Computed values

According to optB86b-vdW, CuNi (No. 221) has an enthalpy of formation of 0.1 eV/atom.

According to SevenNet-l3i5 (machine-learned potential), 2H-WSSe (remark: doubtful: it includes the strain energy of another functional's geometry) has an enthalpy of formation of -0.7 eV/atom.